Computed values

DFT (LDA) predicts that a single layer of NbOI<sub>2</sub>-structured TaOClI with Cl and I alternating on the bridging sites and the metal atoms paired across Cl (with the ferroelectric distortion removed, ferroelectric-phase lattice kept) (remark: not checked against measurements; it has no polar well) has a relative energy vs. the polar state of 0.0 meV per 8-atom cell.
r²SCAN+rVV10 predicts that an NbOI2-type monolayer of NbOCl2 (at +4% strain along the halogen-bridged axis with the other axis held, in a form with the cell's two metals shifted opposite ways, on the polar form's lattice) (remark: not checked against measurements) has a relative energy vs. the polar state of 5.75 meV per 8-atom cell.
DFT (r2SCAN) gives an NbOI2-type monolayer of TaOBr2 (in a form with no polar shift, on the polar form's lattice) (remark: not checked against measurements; it has no polar well) a relative energy vs. the polar state of 0.0 meV per 8-atom cell.
DFT (PBEsol) predicts that 1L-TiOCl<sub>2</sub> in the NbOI<sub>2</sub>-type phase (in a form with the cell's two metals shifted opposite ways, on the polar form's lattice) (remark: not checked against measurements) has a relative energy vs. the polar state of 2.68 meV per 8-atom cell.
DFT (r2SCAN) predicts that 1L-NbOBr<sub>2</sub> in the NbOI<sub>2</sub>-type phase (at +2% strain along the halogen-bridged axis with the other axis held, in a form with the cell's two metals shifted opposite ways, on the polar form's lattice) (remark: not checked against measurements) has a relative energy vs. the polar state of 7.37 meV per 8-atom cell.